Calculated properties

At the binary-encounter-Bethe (BEB) theory on G0W0 levels//ωB97X-D3(BJ) level, gaseous Sn(iPr)(NMe2)2 (name: bis(dimethylamido)(isopropyl)tin) (remark: not checked against measurements) shows a position of the maximum in the electron ionisation cross-section of 69 eV.
At the PBEsol on r²SCAN geometries level, Si migration by the interstitial mechanism in W2N in I41/amd (remark: not checked against measurements; the host's order may not be its lowest; a lower, disordered structure isn't counted) shows an in-plane migration barrier, (001) plane of 1.93 eV, an activation energy for migration in three dimensions of 2.51 eV and a formation energy of the highest transition state for Si migration, referenced to bulk Si of 6.19 eV.